{"formula": "Cs2Ag2TiS4", "sg": "P4_2/mcm, no. 132", "case": "Zr(Ti) center, 1 in 4", "xc": "PBEsol", "substitution energy E_sub [eV]": -0.3}
{"formula": "(100) Pb2HgS3 surface", "sg": "C2/m, no. 12", "case": "6.0 Å film", "xc": "r2SCAN+SOC", "surface formation energy [J m⁻²]": 0.5}
{"formula": "Mg2HgO3", "sg": "C2/m, no. 12", "xc": "r2SCAN+D3(BJ)", "directionally averaged hole effective mass (harmonic mean) [m₀]": 0.981}
{"formula": "CoAu2CuSn4", "sg": "P3m1, no. 156", "case": "neutral v(Au) center (next to 1 Au, 1 Cu and 6 Sn), 32-atom cell", "xc": "LDA", "near-Fermi-level density of states (DOS, window half-width ≈ 0.4 eV) [states/eV per atom]": 0.553}
{"formula": "Sc2Ga3AlN6", "sg": "Cmmm, no. 65", "xc": "PBEsol", "directionally averaged hole effective mass (harmonic mean) [m₀]": 0.365, "G_VRH [GPa]": 144.0, "aggregate Young's modulus Y (VRH) [GPa]": 354.2, "Hill-averaged Poisson ratio": 0.230, "longitudinal sound velocity vl (polycrystalline) [km s⁻¹]": 8.493}
{"formula": "Au3In2Bi2", "sg": "C2/m, no. 12", "xc": "mBEEF", "remark": "doubtful: it includes the strain energy of another functional's geometry", "ΔEf [eV per atom]": -0.1}
{"formula": "In2Ga5As5Sb2", "sg": "Cm, no. 8", "case": "neutral v(Ga) center (site 5 of 5), 42-atom cell", "xc": "r2SCAN+rVV10", "calculated energy gap between occupied and unoccupied states [eV]": 0.000}
{"formula": "Pu2TaRh9", "sg": "P-3m1", "case": "(0001) surface, 13.6 Å film", "xc": "LDA", "near-Fermi-level density of states (DOS, window half-width ≈ 0.2 eV) [states/eV per atom]": 2.826}